- Na atom dissolved interstitially in amorphous HfAl2O5, charge +1, mean over cells' lowest sites: r2SCAN meta-GGA (remark: this method missed its lab check; a learned potential made the glass) minimum interatomic distance to Na 2.25 angstrom
- an extra Na atom in amorphous GeS2, charge +1, mean over cells' lowest sites: r2SCAN meta-GGA (remark: this method missed its lab check; a learned potential made the glass; the guest binds to a flaw of the glass in some cells) minimum interatomic distance to Na 2.75 angstrom